We ran r²SCAN+rVV10 on MnNi₅ in Cmmm (shear strain of +1.12% between the [100] and [010] directions) and found that its DOS near EF (about ±0.2 eV) is 0.656 states/eV per atom, its near-EF spin polarization is -54.98 %, its largest on-site spin moment is 3.589 μ_B, its strain energy Es is 0.648 meV/atom and its shear component of the stress tensor is 1.688 GPa.
We ran SevenNet-0 (machine-learned potential) on Hf₂OSe in P6₃/mmc (remark: doubtful: it relaxed to a cell whose proportions differ from the given one's by over 8%) and found that its volume per atom is 15.1 Å3/atom.
When HgBe3S3Se in R3m is calculated with DFT (PBEsol) (remark: without LO-TO splitting), the highest Γ-point phonon frequency is 638 cm⁻¹.
Experiment gives CdS0.6Te0.4 (alloy) an optical gap of 1.54 eV (film, direct allowed transition, Tauc plot). When Cd5S3Te2 in I-4m2 (-0.75% uniaxial strain along [001]) is calculated with r2SCAN meta-GGA, the theoretical band-gap energy is 0.96 eV.
When InGa₃TlSb₅ in R3m is calculated with r²SCAN+rVV10+SOC, the theoretical band-gap energy is 0.00 eV.
When ordered ScIn₀.₅Al₁.₅Sb₃ in Pm is calculated with r2SCAN meta-GGA, the theoretical density is 5.430 g/cc, the mean nearest-neighbour distance is 2.777 Å, the unit-cell parameter a is 7.556 Å, the b is 4.005 Å, the unit-cell edge length c is 10.33 Å and the cell angle beta (conventional cell) is 96.41 deg.
We ran HISS on NaPbCl₃ in Pm and found that its theoretical minimum direct band gap is 5.066 eV.
We ran r2SCAN meta-GGA on VNi2Al3 in P4/mmm and found that its volume per atom is 12.5 Å3/atom.
When ordered Mg₀.₇₅Zn₀.₂₅O in C2/m (under 4.5 GPa) is calculated with rigid-ion Morse (force field), the volume per atom is 9.2 Å3/atom.
When SnGeSiO6 in P312 is calculated with evGW0@r²SCAN, the theoretical minimum direct band gap is 5.156 eV.
When Hf₂SnSTe₅ in Cm is calculated with rVV10, the average distance between Te and its 3 nearest neighbours is 2.983 Å.
When Cs₂SiP₂ in Ibam is calculated with MS-PBEl, the formation enthalpy is -0.53 eV/atom.
We ran DFT-LDA on Ti₆P in P3̄1m (remark: doubtful: it includes the strain energy of another functional's geometry) and found that its formation enthalpy is -0.21 eV/atom.
When Pd₃Zn in Pm3̄m ((001) in-plane biaxial strain of +1.5%) is calculated with HSE12, the volume per atom is 14.6 Å3/atom.
When TlSbF4 in C2 (-1% biaxial strain in the (001) plane) is calculated with HISS, the theoretical band-gap energy is 5.89 eV.
When SrCa5O6 in C2/m (-1.5% biaxial strain in the (001) plane) is calculated with HISS, the theoretical minimum direct band gap is 6.313 eV.
We ran DFT (PBEsol) on ordered In₀.₈Ga₀.₂Sb in Imm2 and found that its volume per atom is 33.3 Å3/atom.
We ran PET-MAD-S 1.6 (machine-learned potential) on Ba₃PtO₄ in I4/mmm and found that its elastic stiffness coefficient c44 is 6.61 GPa and its VRH Poisson's ratio is 0.355.
We ran DFT-LDA on In₃Al₂N₂As₃ in R3m and found that its DOS near EF (about ±0.2 eV) is 0.076 states/eV per atom.
We ran HSEsol on LiCuO in I4/mmm and found that its theoretical band-gap energy is 2.26 eV.
We ran optB86b-vdW on HfAuCu in P4/nmm and found that its DOS near EF (about ±0.2 eV) is 0.489 states/eV per atom.
We ran DFT (PBEsol) on Ta₃MoSiP₃ in Amm2 and found that its θD from the mean sound velocity is 452.6 K.
We ran DFT (PBEsol) on ordered Hf₀.₂₅Zr₀.₇₅O₂ in I4̄2m and found that its theoretical band-gap energy is 4.11 eV.
We ran AM05 on HfPbGe₂O₈ in P2/m and found that its electron effective mass m* is 0.21 mₑ.